B3LYP+SOC gives ZnSr2O2Br2 (C2/m, no. 12) a computed lowest direct bandgap of 5.460 eV.